Calculated properties

compound; space group; system; method; electronic density of states near the Fermi level (within about 0.4 eV) [states/eV per atom]
rhombohedral In6 S5 Se3; R3m; substitutional Pb impurity at the In site (next to 4 S), 1/12 substitution; PBEsol; 0.281